First-principles data

rhombohedral Ni5Pt3 in R-3m; r2SCAN; maximum local magnetic moment 0.97 μ_B; magnetic polarization J 0.57 T; magnitude of the spin polarisation of the Fermi-level density of states 48 %; energy gain of the FM state over the most stable alternative spin configuration 80 meV per magnetic atom
NiRuP6 in C2/m; r2SCAN; net magnetic moment μ 0.00 Bohr magnetons per atom